Computed values

- ordered Si₀.₅Ge₀.₂₅Sn₀.₂₅ (No. 8): RPBE+SOC density of electronic states g(E) within roughly 0.4 eV on either side of the Fermi level 0.116 states/eV per atom
- Co₃NiSi₈ (No. 221), [001] axis strained uniaxially by +2.4%: r²SCAN density of electronic states g(E) within roughly 0.4 eV on either side of the Fermi level 0.289 states/eV per atom
- W3ReFe8 (P3m1): r²SCAN density of electronic states g(E) within roughly 0.4 eV on either side of the Fermi level 0.918 states/eV per atom, DOS spin polarization near EF -14.49 %, maximum local spin moment 2.516 μB
- Fe₂PdNiB₂ (No. 8), strained +6.75% in shear between [100] and [010]: PBEsol density of electronic states g(E) within roughly 0.4 eV on either side of the Fermi level 0.738 states/eV per atom, DOS spin polarization near EF -34.35 %, maximum local spin moment 2.269 μB, E_strain 11.24 meV atom⁻¹, σ_shear 5.647 GPa